SrCa2Zn2 (space group P4/mbm, tetragonal), cadmium at the zinc position, on 1 of 12 sublattice sites | BEEF-vdW | DOS within ~0.4 eV of EF: 0.826 states/eV per atom
ScZrPtPd (space group F-43m, cubic), (110) face, slab thickness = 7.0 Å | GGA-PBEsol | surface energy per unit area: 1.39 J m-2